Simulation summary

monoclinic Ag5Cd (space group C2/m, no. 12)
functional: MACE-MPA-0 (machine-learned potential)
volume: 18.5 Å3/atom

Sr2TiSnO6 (space group Fm-3m)
functional: AM05
volume: 12.8 Å3/atom

BiSeBr, sheet
functional: DFT (r2SCAN)
remark: doubtful
IP: 6.82 eV

tetragonal Ca2Pd3AuSi4 (space group P-4m2, no. 115)
functional: DFT (r2SCAN)
electronic DOS in a window of about ±0.4 eV centered on the Fermi energy: 0.443 states/eV per atom

YAuBi2 (space group C2/m), neutral Bi vacancy (12-fold site), 32-atom cell
functional: r2SCAN+SOC
electronic DOS in a window of about ±0.4 eV centered on the Fermi energy: 0.355 states/eV per atom

HfSe2 (space group R-3m), sheet, 1 layer
functional: LDA (VWN)
calculated VBM–CBM gap: 0.49 eV
lab value: bulk HfSe2 (phase not stated): band gap = 1.13 eV (indirect, bulk)

orthorhombic Ba2Sr2O3 (space group Cmm2, no. 35)
functional: hybrid DFT (HSE06)
remark: doubtful: it includes the strain energy of another functional's geometry
energy relative to the composition-weighted average of Ba4O3 and Sr4O3 in their P-43m forms: 11.28 meV/atom

RaBe2P2 (space group I4/mmm), (100) surface, 11.3 Å film
functional: BEEF-vdW
CBM depth below vacuum: 3.59 eV